Calculated properties

| formula | symmetry | system | method | result |
|---|---|---|---|---|
| F4NiRbTl | I4mm | - | LDA+U | total magnetic moment per atom 0.29 μ_B/atom |
| ClHOPb | Pnma | +6.75% shear strain between [001] and [010] | rev-vdW-DF2 | avg. NN distance rNN 1.715 Å; minimum first-shell distance around Cl 2.475 Å; longest Cl bond length in the first coordination shell 2.807 Å |
| ordered Sb2S1.5Te1.5 | C2/m | - | PET-OMat-S+D3(BJ) (machine-learned potential) | formation energy per atom -0.19 eV per atom |
| B4CoFe3 | Pm | -2.4% uniaxial strain along [010] | PBEsol | longest B bond length in the first coordination shell 1.783 Å; average transverse strain 0.923 % |